1. CaRhIn₄ [Pmma]: HSE06 + spin-orbit coupling undoped Seebeck coefficient (a, 300 K) 0 μV/K, undoped Seebeck coefficient (a, 600 K) -1 μV/K, undoped Seebeck coefficient (a, 900 K) -1 μV/K, undoped Seebeck coefficient (b, 300 K) 2 μV/K, undoped Seebeck coefficient (b, 600 K) 3 μV/K, undoped Seebeck coefficient (b, 900 K) 5 μV/K